First-principles data

According to DFT-PBEsol, FeCoB2 (space group P21/c) has a density of 7.449 g/cm³, a mean distance to the nearest neighbour of 1.950 Å, a lattice constant a of 6.115 Å, a lattice constant b of 3.888 Å, a lattice constant c of 5.115 Å and a β of the conventional cell of 90.05 °.
According to DFT-HSE06, ZnCd4S4Se (space group P1) has a density of 4.807 g/cm³, a mean distance to the nearest neighbour of 2.464 Å, a lattice constant a of 5.851 Å, a lattice constant b of 7.139 Å, a lattice constant c of 7.157 Å and a mean distance from Cd to its 4 nearest neighbours of 2.569 Å.
According to DFT-r2SCAN, Sc4Mn4Pb3Si (space group I4mm) has a density of 6.993 g/cm³, a mean distance to the nearest neighbour of 2.811 Å, a lattice constant a of 5.838 Å, a lattice constant c of 14.62 Å, a mean distance from Pb to its 9 nearest neighbours of 2.925 Å and a mean distance from Si to its 9 nearest neighbours of 2.829 Å.
According to DFT-r2SCAN, Co4Sb4Te3S (space group P1) has a density of 7.873 g/cm³, a mean distance to the nearest neighbour of 2.485 Å, a lattice constant a of 6.132 Å, a lattice constant b of 6.386 Å, a lattice constant c of 6.400 Å and a mean distance from S to its 4 nearest neighbours of 2.512 Å.
According to DFT-r2SCAN, SrNiRuGe2 (space group F222) has a density of 7.029 g/cm³, a mean distance to the nearest neighbour of 2.573 Å, a mean distance from Ru to its 4 nearest neighbours of 2.401 Å and a mean distance from Ni to its 4 nearest neighbours of 2.401 Å.
At the DFT-r2SCAN level, Ag6BiAsO8 (space group R3) shows a density of 7.672 g/cm³, a mean distance to the nearest neighbour of 2.020 Å, a lattice constant a of 8.225 Å, a lattice constant c of 11.74 Å and a mean distance from Bi to its 4 nearest neighbours of 2.237 Å.
According to DFT-HSE06, BaSr3Cu2As2O2 (space group Pm) has a density of 5.315 g/cm³, a mean distance to the nearest neighbour of 2.323 Å, a lattice constant a of 6.761 Å, a lattice constant b of 4.096 Å, a lattice constant c of 8.408 Å and a β of the conventional cell of 107.9 °.
According to DFT-r2SCAN, Zr2VCoCu2 (space group C2/m) has a density of 7.792 g/cm³, a mean distance to the nearest neighbour of 2.596 Å, a lattice constant a of 8.679 Å, a lattice constant b of 5.109 Å, a lattice constant c of 4.842 Å and a β of the conventional cell of 123.6 °.
According to DFT-HSE06, Zn2Cd3HgS4Se2 (space group P1) has a density of 5.347 g/cm³, a mean distance to the nearest neighbour of 2.456 Å, a lattice constant a of 7.109 Å, a lattice constant b of 7.129 Å, a lattice constant c of 7.149 Å and a mean distance from Hg to its 4 nearest neighbours of 2.614 Å.
At the DFT-r2SCAN level, ordered Mo0.75W0.25Rh2 (space group Cm) shows a density of 12.62 g/cm³, a mean distance to the nearest neighbour of 2.691 Å, a lattice constant a of 5.494 Å, a lattice constant b of 8.732 Å, a lattice constant c of 7.233 Å and a β of the conventional cell of 100.9 °.
According to DFT-PBEsol, CdZn5Se4TeS (space group P3) has a density of 5.371 g/cm³, a mean distance to the nearest neighbour of 2.427 Å, a lattice constant a of 7.011 Å, a lattice constant c of 6.644 Å, a mean distance from Te to its 4 nearest neighbours of 2.622 Å and a mean distance from S to its 4 nearest neighbours of 2.342 Å.
At the DFT-PBEsol level, AgAl2Cu2 (space group P4/m) shows a density of 7.023 g/cm³, a mean distance to the nearest neighbour of 2.559 Å, a lattice constant a of 6.801 Å, a lattice constant c of 2.954 Å and a mean distance from Ag to its 12 nearest neighbours of 2.794 Å.
According to DFT-r2SCAN, Nb2Fe3Al (space group P63/mmc) has a density of 7.634 g/cm³, a mean distance to the nearest neighbour of 2.543 Å, a lattice constant a of 4.864 Å, a lattice constant c of 8.075 Å and a mean distance from Fe to its 12 nearest neighbours of 2.657 Å.
At the r²SCAN+D3(BJ) level, HfZrTi2S4Se4 (space group C2/m) shows a density of 5.040 g/cm³, a mean distance to the nearest neighbour of 2.504 Å, a lattice constant a of 11.95 Å, a lattice constant b of 7.177 Å, a lattice constant c of 8.571 Å and a β of the conventional cell of 133.5 °.
According to DFT-r2SCAN, MgZn4CdHg4Se4Te6 (space group P1) has a density of 6.337 g/cm³, a mean distance to the nearest neighbour of 2.595 Å, a lattice constant a of 7.589 Å, a lattice constant b of 8.822 Å, a lattice constant c of 9.803 Å and a mean distance from Cd to its 4 nearest neighbours of 2.807 Å.
According to DFT-r2SCAN, Ir8Ag5Rh (space group Amm2) has a density of 16.91 g/cm³, a mean distance to the nearest neighbour of 2.670 Å, a lattice constant a of 3.883 Å, a lattice constant b of 3.885 Å, a lattice constant c of 28.38 Å and a mean distance from Rh to its 12 nearest neighbours of 2.816 Å.